When a substitutional magnesium impurity at the indium site (Mg(In)) in InAl7N8 (indium aluminum nitride) (space group #8) (an ordered alloy) is calculated with r²SCAN with HSE06 band edges + a polaron self-interaction correction (remark: such peaks were too low in GaN; this method missed its lab check on levels), the luminescence band maximum for radiative capture of an electron by the defect with charge 0 is 2.86 eV.

When a substitutional fluorine impurity at the arsenic site (F(As)) in GaAs (gallium arsenide) is calculated with r²SCAN with HSE06 band edges (remark: such peaks were too low in GaN), the luminescence band maximum for radiative capture of an electron by the defect with charge +2 is 0.39 eV.

We ran r²SCAN with HSE06 band edges on interstitial Fe in Cu2O (space group Pn-3m) (remark: a lower state may be missing; such peaks were too low in GaN) and found that its luminescence band maximum for radiative capture of an electron by the defect with charge +2 is 1.50 eV.

When Co on Si's site in Si2ON2 (space group Cmc21) is calculated with r²SCAN with HSE06 band edges (remark: such peaks were too low in GaN; this method missed its lab check on levels), the free-to-bound emission peak (radiative hole capture, initial q = -2) is 3.25 eV.

We ran r²SCAN with HSE06 band edges on interstitial B in hexagonal La2O3 (space group P-3m1) (remark: a lower state may be missing; such peaks were too low in GaN) and found that its free-to-bound emission peak (radiative hole capture, initial q = -1) is 2.94 eV.

When Ta on Hf's site in HfZrO4 (space group P21) (an ordered alloy) is calculated with r²SCAN with HSE06 band edges (remark: such peaks were too low in GaN; this method missed its lab check on levels), the free-to-bound emission peak (radiative hole capture, initial q = 0) is 3.83 eV.

When a substitutional gadolinium impurity at the gallium site (Gd(Ga)) in corundum-type Ga2O3 is calculated with r²SCAN with HSE06 band edges + a polaron self-interaction correction (remark: such peaks were too low in GaN), the luminescence band maximum for radiative capture of an electron by the defect with charge +1 is 2.46 eV.

We ran r²SCAN with HSE06 band edges on an interstitial gold atom (Au(i)) in MgO (magnesium oxide) (remark: a lower state may be missing; a charge may not be stable; such peaks were too low in GaN) and found that its free-to-bound emission peak (radiative hole capture, initial q = 0) is 3.59 eV.

We ran r²SCAN+rVV10 with HSE06 band edges on Mo on As's site in monoclinic As2Se3 (space group P21/c) (on the 4e site with 3 Se neighbours at a mean 2.43 Å) (remark: a lower state may be missing; such peaks were too low in GaN) and found that its luminescence band maximum for radiative capture of an electron by the defect with charge +1 is 1.04 eV.

We ran r²SCAN with HSE06 band edges on interstitial Ta in monoclinic ZrO2 (space group P21/c) (remark: a lower state may be missing; an unsure finite-size correction; such peaks were too low in GaN) and found that its luminescence band maximum for radiative capture of an electron by the defect with charge +5 is 2.01 eV.

When a substitutional tin impurity at the aluminum site (Sn(Al)) in α-Al2O3 is calculated with r²SCAN with HSE06 band edges (remark: such peaks were too low in GaN; this method missed its lab check on levels), the free-to-bound emission peak (radiative hole capture, initial q = -1) is 4.45 eV.

When Na on Mg's site in MgAl2O4 spinel (space group Fd-3m) is calculated with r²SCAN with HSE06 band edges + a polaron self-interaction correction (remark: such peaks were too low in GaN; this method missed its lab check on levels), the luminescence band maximum for radiative capture of an electron by the defect with charge 0 is 3.88 eV.